Calculated properties

Br⁻ formation from gas-phase SiClBrI$_2$⁻ by neutral loss of SiClI$_2$
functional: ωB97M-V//ωB97X-D3(BJ)
remark: not checked against measurements
ΔE of dissociation at 0 K: 2.03 eV

gas-phase dissociation WO2(NMe2)2⁻ → WO2(NMe2) + NMe2⁻
functional: ωB97M-V//ωB97X-D3(BJ)
remark: not checked against measurements
ΔE of dissociation at 0 K: 3.94 eV

gas-phase dissociation HNO3⁻ (much stretched) → HONO + O⁻, parent molecule: nitric acid
functional: ωB97M-V//ωB97X-D3(BJ)
remark: not checked against measurements
ΔE of dissociation at 0 K: 2.47 eV

gas-phase reaction GeH$_3$(CF$_3$)⁻ → GeH$_3$⁻ + CF$_3$
functional: ωB97M-V//ωB97X-D3(BJ)
remark: not checked against measurements; the ion is at best metastable
ΔE of dissociation at 0 K: 1.33 eV

gas-phase dissociation SiCl2(OiPr)⁺ → SiCl2 + OiPr⁺ (rearranged)
functional: ωB97M-V//ωB97X-D3(BJ)
remark: not checked against measurements
ΔE of dissociation at 0 K: 1.57 eV

the gas-phase dissociation SiMe2(NHSiMe3)⁺ → SiMe(NHSiMe3) + CH3⁺
functional: ωB97M-V//ωB97X-D3(BJ)
remark: not checked against measurements
ΔE of dissociation at 0 K: 6.48 eV

breakup of the free VCl$_3$(NCO)⁻ ion into separated VCl$_3$ and NCO⁻ fragments
functional: ωB97M-V//ωB97X-D3(BJ)
remark: not checked against measurements; far from the other functionals
ΔE of dissociation at 0 K: 3.79 eV

the gas-phase dissociation WOCl3⁺ → WCl3⁺ + O
functional: ωB97M-V//ωB97X-D3(BJ)
remark: not checked against measurements; a ground state's spin is unsure
ΔE of dissociation at 0 K: 7.01 eV

gas-phase dissociation HiPr-amd⁺ → (CH3)2CHNC(CH3)NH + iPr⁺, parent molecule: N,N'-diisopropylacetamidine
functional: ωB97M-V//ωB97X-D3(BJ)
remark: not checked against measurements
ΔE of dissociation at 0 K: 3.03 eV

gas-phase dissociation AlMe(nPr)⁻ → Al(nPr) + CH3⁻
functional: ωB97M-V//ωB97X-D3(BJ)
remark: not checked against measurements
ΔE of dissociation at 0 K: 2.78 eV

gas-phase dissociation MoCp2Br2⁺ → MoCpBr2 + Cp⁺
functional: ωB97M-V//ωB97X-D3(BJ)
remark: not checked against measurements
ΔE of dissociation at 0 K: 4.28 eV

gas-phase cleavage of the W⁺–I bond in WI⁺ to give W⁺ and I
functional: ωB97M-V//ωB97X-D3(BJ)
remark: not checked against measurements; includes a large, rough spin-orbit shift
ΔE of dissociation at 0 K: 2.80 eV